ScB2N3 in C2/m; LDA (remark: doubtful: the cells may differ in a second way, such as a distortion that only some of them made, so their differences needn't come from the stated change); E_form: -1.27 eV per atom
HTaO₃ in R3̄c; GGA-PBEsol; E_form: -2.10 eV per atom
Ca₂BiTaO₆ in P4/mmm; GGA-PBEsol; E_form: -2.23 eV per atom
MoVS2Se2 in P3m1; GGA-PBE (remark: doubtful: it includes the strain energy of another functional's geometry); E_form: -0.81 eV per atom
Ag₅CuIn₂ in Pm; PET-MAD-S 1.6 (machine-learned potential); E_form: -0.01 eV per atom
WMo₂N₃ in P6̄m2; PET-OMat-S (machine-learned potential); E_form: -0.35 eV per atom
CoAg₂Cu in P2/m; GGA-PBEsol; E_form: 0.33 eV per atom
PtAg₂Ir₃ in P4mm; LDA; E_form: 0.08 eV per atom
Hg4TeSe3 in P-43m; PET-OMat-S (machine-learned potential); E_form: -0.18 eV per atom
In₂GeSiO₇ in Cm; r²SCAN (remark: doubtful: it includes the strain energy of another functional's geometry); E_form: -2.18 eV per atom
Cu6SeS5 in Cm; WC (remark: doubtful: it includes the strain energy of another functional's geometry); E_form: -0.22 eV per atom
In₄CN₃ in Pm3̄m; PET-MAD-S 1.6 (machine-learned potential); E_form: 0.42 eV per atom
Mg₃Hg₃S₅Se in P3m1; revPBE (remark: doubtful: it includes the strain energy of another functional's geometry); E_form: -0.83 eV per atom
Hg₂BiCl in R3m; GGA-PBE; E_form: -0.15 eV per atom
NbNi₂Ga in P4/mmm; GGA-PBEsol; E_form: -0.34 eV per atom
Fe₂Co₃Pt₃ in Fmmm; GGA-PBE (remark: doubtful: it includes the strain energy of another functional's geometry); E_form: -0.12 eV per atom
CsFeGaF₆ in Imma; PBE+U; E_form: -2.93 eV per atom
Cs6S2ICl in P-6m2; LDA; E_form: -1.32 eV per atom
Tl3BrI2 in P4/mmm; PET-OMAD-S (machine-learned potential); E_form: -0.75 eV per atom
IrNi₂Cu₂Al₅ in Cm; PET-OMat-S (machine-learned potential); E_form: -0.49 eV per atom
LuBi2FeO6 in R3; GGA-PBE; E_form: -1.79 eV per atom
KYCo2O6 in P4/mmm; GGA-PBEsol; E_form: -1.68 eV per atom
ordered ZnS₀.₂₅Se₀.₇₅ in Cc; PBE+D3(BJ) (remark: doubtful: it includes the strain energy of another functional's geometry); E_form: -0.71 eV per atom
Pr₃Co₄Si₄ in Immm; GGA-PBE; E_form: -0.47 eV per atom